CaTaRh (space group P4/nmm, #129) / r2SCAN meta-GGA / E_form -0.33 eV atom⁻¹
Sr2PdSi (space group Amm2, #38) / r2SCAN meta-GGA / E_form -0.60 eV atom⁻¹
Ag3Sc3HfSe8 (space group R-3m) / r2SCAN meta-GGA / E_form -1.30 eV atom⁻¹
Cs2CoNpO6 (space group I4/mmm) / r²SCAN+U / E_form -2.12 eV atom⁻¹